DFT results

* wurtzite Al0.83Sc0.17N with La on 16.7% of the cation sites, stress-free, one quasi-random Al32Sc8La8N48 cell, lowest unconstrained path found for polarization reversal in 48 formula units: r²SCAN+rVV10 cell volume per cation at the saddle point 25.12 Å³, c/a ratio at the transition state 1.566, calculated energy band gap (at the transition state) 2.50 eV
* m-HfO2, B(Hf), charge 0, spin 1/2, about C1 symmetry, nucleus: O with 3 Hf at 2.11 to 2.23 Å and 1 O at 2.19 Å, with the most spin: r²SCAN on HSE06 geometries (remark: in a test radical the isotropic part was over 25% off the all-electron value) isotropic ¹⁷O hyperfine constant A_iso -74.6 MHz, ¹⁷O axial hyperfine parameter b with A∥ = a + 2b -97.7 MHz
* CO2 adsorbed on α-cristobalite SiO2(101) with 4.9 Si-CH3 per nm², non-dissociative adsorption, θ = 0.61 nm⁻²: r²SCAN+rVV10 (remark: at best metastable, as a reacted form is lower in r2SCAN+rVV10) net QTAIM charge of the adsorbate -0.02 e, adsorbate-induced shift of the vacuum level 0.03 eV
* free pair of neutral hydrogen and iron atoms, state: lowest found, energy reference: free atoms: scalar-relativistic PBE0 (remark: not checked against measurements) pair potential V(r) at r = 0.6 Å 33.33 eV, pair potential V(r) at r = 0.7 Å 18.73 eV, pair potential V(r) at r = 0.8 Å 10.44 eV, pair potential V(r) at r = 0.9 Å 5.432 eV, pair potential V(r) at r = 1 Å 2.319 eV, pair potential V(r) at r = 1.1 Å 0.385 eV